r2SCAN on HSE06 geometries gives Ti on Mg's site next to a vacancy of O in MgO (Fm-3m) (charge 0, spin 1, about C4v symmetry, nucleus: O with 6 Mg at 2.10 to 2.11 Å, 4.59 Å from the atom with the most spin, mean of 4 alike) a ¹⁷O NQCC of -0.16 MHz and a N↑ − N↓ in the atom's Voronoi cell of -0.004 electrons.
HSE06 on r2SCAN geometries gives an O atom (bonded to 1 Ga and 2 Zn at 1.82 to 2.00 Å) in amorphous oxide of Ga and Zn in the atomic ratio 1:1 (melt-quench model no. 6, without defects) (remark: such values missed their lab check; a learned potential made the glass) a ¹⁷O NMR quadrupolar coupling parameter C_Q of 5.60 MHz.
DFT (r2SCAN) predicts that an In atom (bonded to 4 O; to 5 O without the defect; 1.59 Å from the defect) at an O vacancy with one H 3.8 Å away (charge -1; as H on metal; the missing O was bonded to 1 In, 1 Ga and 2 Zn; the metals nearest to the vacant site are Zn at 1.6 Å, In at 1.6 Å, Zn at 2.1 Å, Zn at 2.4 Å and Ga at 2.9 Å) in non-crystalline In–Ga–Zn oxide with [In]:[Ga]:[Zn] = 1:1:4 (remark: not checked against measurements; a learned potential made the glass; it may ionize in a larger cell; metals trap two of the electrons, and in HSE06 such forms are almost never as stable as charge +1; without the cell's charged background, about 0.2 eV higher per unit of positive charge; with the core hole its sign may differ) has an initial-state ΔBE(In 1s) vs. the In mean in the defect-free film of 0.14 eV and an initial-state In 1s core-level binding energy shift relative to the same atom in the defect-free structure of 0.42 eV.
DD-PBE0 on HSE06 geometries predicts that Co on Ge's site in rutile GeO2 (P42/mnm) (charge 0, spin 1/2, about D2h symmetry) has a total net spin on cobalt atoms of 1.00 electrons, a total net spin on germanium atoms of 0.00 electrons and a total net spin on oxygen atoms of 0.00 electrons.
DD-PBE0 on HSE06 geometries predicts that Au on Si's site next to Te on Si's site in diamond cubic Si (Fd-3m) (charge 0, spin 1/2, about Cs symmetry, nucleus: Si with 4 Si at 2.36 to 2.37 Å, 5.9 Å from the atom with the most spin, mean of 2 alike) has a N↑ − N↓ in the atom's Voronoi cell of 0.035 electrons.
DFT (r2SCAN) predicts that 4H-SiC (P63mc) with Cd on 1.56% of the C sites (7.6×10²⁰ cm⁻³) (periodic array of neutral dopants, site beside 4 Si (hexagonal), at the undoped r2SCAN lattice, site symmetry 3m, no spin-orbit coupling) (remark: not checked against measurements) has a calculated mean energy of the second-lowest minority-spin impurity band in the gap above the valence band edge of 2.44 eV, a calculated energy of the bottom of the second-lowest minority-spin in-gap impurity band above the valence-band maximum of 2.17 eV, a calculated upper edge of the second-lowest minority-spin in-gap impurity band relative to the VBM of 2.66 eV, a filling of the second-lowest spin-minority impurity band within the gap of 0.0 %, a localization on Cd of the next-to-lowest minority-spin impurity band in the gap of 28 % and a percentage of the second-lowest-energy minority-spin dopant-induced gap band residing on atoms next to cadmium of 29 %.
HSE06 on r2SCAN geometries gives an O atom (bonded to 3 Ga; 3.99 Å from the defect) at an O vacancy (charge 0; the missing O was bonded to 3 Ga; nearest metals Ga at 1.3 Å, Ga at 1.8 Å, Ga at 2.9 Å, Zn at 3.4 Å and Ga at 3.5 Å) in amorphous Ga-Zn oxide (Ga:Zn = 2:1) (remark: such values missed their lab check; a learned potential made the glass; includes a lasting rearrangement of the glass) a ¹⁷O NMR quadrupolar coupling parameter C_Q of 6.13 MHz.
HISS predicts that interstitial Al in α-Al2O3 (R-3c) (net spin 0 μB at charge +1 and 1 μB at charge 0, in a metastable form at charge +1) (remark: this method missed its lab check) has a (0/1+) thermodynamic transition level above the valence band edge of 7.77 eV and a (0/1+) thermodynamic transition level below the conduction band edge of 1.67 eV.
DFT (r2SCAN) gives V at the Σ3 (111)[1-10] symmetric tilt grain boundary in bcc Mo (one solute atom per 0.69 nm²) (remark: not checked against measurements) a solute energy at the most stable free-surface site on either side of the fracture, relative to substitutional solution in bulk Mo (negative = segregates) of 0.00 eV.
r2SCAN ΔSCF on r2SCAN+rVV10 geometries predicts that a Mo atom (bonded to 2 O and 2 Cl, and to 2 O of the surface) of intact adsorbed MoO2Cl2 on bare (010) face of beta-Ga$_{2}$O$_{3}$ (θ = 0.73 nm⁻²) (remark: its lab check passed, but had no case like this; the surface is metastable, as it has a lower form; its calibration, in a metal, may not carry over; at best metastable, as a reacted form is lower; less sure, as electrons probably drifted into a level that the hole pulls down; functionals disagree widely; less sure for a transition metal in a compound) has a BE(Mo 3d5/2) relative to E$_{vac}$ of the surface prior to adsorption (single-line experimental calibration) of 238.27 eV.
harmonic transition-state theory on rev-vdW-DF2 gives bond scission SiH$_{2}$Cl$_{2}$* → SiH$_{2}$Cl* + Cl* on Ru/Si-terminated CsCl-structure RuSi(110) bearing 2.1 coadsorbed trimethylenemethane per nm² (0.97 nm² cell, tmm: trimethylenemethane) (remark: this method missed its lab check on clean surfaces' barriers; the surface itself rearranges; the layer rearranges into a higher form than its reference, and a lower one may exist; an adsorbed state may be short-lived; it may split as it lands; the barrier may be far too high, as the path may not begin at the reactant's lowest pose) a log₁₀ of the forward rate constant k$_{f}$ (s⁻¹) at 200 °C of 6.9, a log₁₀ of the forward rate constant k$_{f}$ (s⁻¹) at 300 °C of 7.9 and a log₁₀ of the forward rate constant k$_{f}$ (s⁻¹) at 400 °C of 8.6.
rev-vdW-DF2 gives the reaction Al(C2H5)3* → Al(C2H5)2* + C2H5* on Al-terminated γ-TiAl(110) precovered with 6.6 C2H5 per nm² (surface cell area 1.37 nm²) (remark: the barrier may be too high, as the path starts above the reactants' lowest state; the saddle has no imaginary mode on a rigid slab; the surface itself rearranges; the layer rearranges into a higher form than its reference, and a lower one may exist; may include a further rebuilding of the surface) a length of the breaking Al-C bond in the transition state of 2.56 angstrom, a net QTAIM charge on the adsorbate in the transition state of -0.77 e and an E$_{ZPE}$(TS) − E$_{ZPE}$(IS) of 0.07 eV.
DFT (LDA) predicts that a bilayer of GaSe-type Ga2SeTe (Te-Ga-Ga-Se from the bottom) on SnSe2 sliding from AbC AbbA to AbC BccB stacking (site order bottom to top, uppercase = anion, coherently strained layers) (remark: not checked against measurements) has a lattice constant of 3.819 angstrom.
RPBE//r2SCAN+rVV10 predicts that the reaction Ga* + 3 F* + HCOOH(g) → GaF2(HCOO)(g) + HF(g) at the added Ga atom (originally bonded to 6 F) on GaF3(01-12) with one added GaF3 unit (2.01 nm² cell) (remark: r2SCAN+rVV10 missed its lab check on which materials etch) has an overall reaction energy per removed atom of 0.69 eV.
HSE06 on r2SCAN geometries predicts that an O atom (bonded to 1 Ga and 3 Zn at 1.89 to 2.09 Å) (the 2nd highest in coupling of 3 such) in amorphous Ga-Zn oxide (Ga:Zn = 1:2) (defect-free, quenched sample 5) (remark: such values missed their lab check; a learned potential made the glass) has a ¹⁷O NMR quadrupolar coupling parameter C_Q of 2.34 MHz.
rev-vdW-DF2 predicts that an ordered monolayer of the carboxylic acid C7H5F9O2 (R-COOH → RCOO* + H*, R = 1H,1H,2H,2H-perfluorohexyl, H* on a surface anion) on clean (001) surface of monoclinic WO$_{3}$ (remark: not checked against measurements; a small difference, which magnifies errors; at one density or more, protons moved, so the layer isn't quite the equation's product) has an energy change per molecule added on taking the packing density from 1.84 to 3.69 per nm² (negative if energy is released) of -1.8 eV.
RPBE at r2SCAN's lattice gives substitutional S on the O site in ordered Hf$_{0.5}$Zr$_{0.5}$O$_{2}$ (Pc, no. 7) (polar ortho. phase, Hf and Zr (001) planes stacked alternately, O site of coordination number 3, net charge +2, C1 defect symmetry) a sulfur–oxygen bond distance in the defect center of 1.717 angstrom.
transition-state theory on RPBE with r2SCAN+rVV10's prefactor gives a lone Mg adatom on stepped Cu(111) at the B step (triangular microfacet) (remark: the same calculation in r2SCAN+rVV10 missed its lab check on barriers; only a scale, as the barrier is under 3 kT) a rate constant k(400 °C) per path for hops along the step's lower edge of 1.6e+11 s⁻¹.
rev-vdW-DF2 gives the band of the bend of OH bonded to Ga (the higher in wavenumber of 2 such; one mode per cell) at the reacting site after the step O-ZrCl3* + H2O → O-ZrCl2(OH)* + HCl (earlier: ZrCl4 binds at O-H and loses Cl as HCl) on amorphous InGaZnO4 with 6.9 OH per nm² (1.2 nm² cell) (remark: not checked against measurements; one small patch, and a learned potential made the glass; other bonds also changed, which the equation doesn't show; the product may have lower forms) an IR intensity per cell with the field normal to the surface of 6.3 km/mol.
LAK on r2SCAN geometries predicts that an In atom (bonded to 5 O; to 6 O without the defect; 3.86 Å from the defect) at interstitial H (charge -1; as a hydroxyl; nearest metals Zn at 2.4 Å, Zn at 2.5 Å, In at 2.9 Å, Zn at 3.0 Å and In at 3.1 Å) in amorphous oxide of In and Zn in the atomic ratio 1:2 (remark: such values missed their lab check, which had only other elements; a learned potential made the glass; it may ionize in a larger cell; metals trap two of the electrons, and in HSE06 such forms are almost never as stable as charge +1; includes a lasting rearrangement of the glass) has a ¹¹⁵In NQCC (C_Q) of 157 MHz.
HSE06 on r2SCAN+rVV10 geometries predicts that zinc blende ZnS with Mg on 50% of the cation sites (stress-free, one quasi-random Zn24Mg24S48 cell) (remark: not checked against measurements) has a highest occupied level relative to that of the wurtzite phase, aligned at the anions of -0.01 eV and a ΔCBM vs. wurtzite, anion alignment of -0.07 eV.
ωB97M-V/SMD//B3LYP-D4 gives the aqueous oxidation of the Si-H bond of Si(OH)3-H by peracetic acid with HF (stepwise oxidation mechanism, with 3 additional explicit waters, etchant as a preformed complex at 1 M) (remark: this method missed its lab check) a free energy of activation ΔG$_{act}$ (25 °C, max. rise from reactants or any prior minimum) of 103.3 kJ mol⁻¹ and a lg(k/s⁻¹) per bond from Eyring theory at 25 °C and c(preassociated etchant) = 1 mol/L of -5.3.
ωB97M-V/SMD//B3LYP-D4 predicts that the aqueous cleavage of the Si-O bond of Si(OH)3-OB(OH)2 (a cluster model of borosilicate glass) by two HF (3 further explicit waters, etchant at 1 mol/L, its parts already together, associative path) (remark: this method missed its lab check) has an electronic energy of the product complex relative to the isolated reactants of -61.5 kJ mol⁻¹.
PBEsol ΔSCF on r2SCAN+rVV10 geometries predicts that a V atom (in ClOV; bonded to O and Cl, and to 2 O of the surface) of the adsorbed product of the step O-VOCl2* + H → O-VOCl* + HCl (earlier: VOCl3 binds at O-H and loses Cl as HCl) on (101) surface of α-cristobalite SiO$_{2}$ with a single-silanol density of 4.9 nm⁻² (θ = 0.61 nm⁻²) (remark: not checked against measurements; the product may have lower forms; less sure, as electrons probably drifted into a level that the hole pulls down; about the mean of a spin-split line; less sure for a transition metal in a compound) has a ΔE$_{b}$(V 2p3/2) relative to the V site with bonds to O and 3 Cl in an isolated VOCl$_{3}$ molecule of -2.12 eV.